Simulation summary

According to r2SCAN, a (013)-oriented surface of Zr6MnZn5 (Immm, orthorhombic) (NSP calculation) has a surface energy of 1.86 J/m². According to r2SCAN, Y3Cu2Al7 (R-3m, rhombohedral) has a shear modulus of 72 GPa and a Young's modulus of 172 GPa. At the r2SCAN level, Zn2Ni3SbO8 (R-3m, rhombohedral) shows an energy of formation of -1.44 eV per atom. According to HSE06, CaSi2O5 (Pbam, orthorhombic) has a lattice thermal conductivity along a at 300 K by the Boltzmann equation in HSE06 of 11.96 W/(m K), a lattice thermal conductivity along b at 300 K by the Boltzmann equation in HSE06 of 19.08 W/(m K), a lattice thermal conductivity along c at 300 K by the Boltzmann equation in HSE06 of 14.77 W/(m K), a free path beyond which half of the heat is carried at 300 K by the Boltzmann equation in HSE06 of 56.5 nm, a mean lattice thermal conductivity with one isotope of each element at 300 K by the Boltzmann equation in HSE06 of 15.49 W/(m K) and a share of the heat-carrying phonons' scattering that is by four-phonon collisions at 300 K by the Boltzmann equation in HSE06 of 2.9 %.